Calculated properties

wurtzite AlN, complex formed by a Be substitutional on Al and a Ca substitutional on Al, charge -1, spin 1/2, about C1 symmetry, nucleus: Be with 4 N at 1.79 to 1.82 Å, part of the defect, 1.79 Å from the atom with the most spin by r2SCAN on HSE06 geometries → ⁹Be isotropic hyperfine interaction constant a 5.07 MHz, dipolar hyperfine coupling constant T of ⁹Be (A∥ = a_iso + 2T) -0.87 MHz, beryllium-9 nuclear quadrupole coupling constant (NQCC) 0.32 MHz, local spin population from Voronoi analysis -0.009 electrons
C in Fd-3m, Be–vacancy pair, charge -1, spin 1/2, about Cs symmetry, nucleus: Be with 3 C at 1.74 to 1.81 Å, part of the defect, 2.31 Å from the atom with the most spin by DD-PBE0 on HSE06 geometries → ⁹Be isotropic hyperfine interaction constant a 5.74 MHz, dipolar hyperfine coupling constant T of ⁹Be (A∥ = a_iso + 2T) -0.88 MHz, beryllium-9 nuclear quadrupole coupling constant (NQCC) -0.64 MHz, local spin population from Voronoi analysis -0.013 electrons
monoclinic Ga2O3, complex formed by a Be substitutional on Ga and a Li substitutional on Ga, charge -2, spin 1/2, on the Ga site with 4 O at a mean 1.84 Å and the Ga site with 6 O at a mean 2.00 Å, about C1 symmetry, nucleus: Be with 4 O at 1.63 to 1.74 Å, part of the defect, 1.69 Å from the atom with the most spin by r2SCAN on HSE06 geometries → ⁹Be isotropic hyperfine interaction constant a 4.05 MHz, dipolar hyperfine coupling constant T of ⁹Be (A∥ = a_iso + 2T) -1.28 MHz, beryllium-9 nuclear quadrupole coupling constant (NQCC) 0.53 MHz, local spin population from Voronoi analysis -0.010 electrons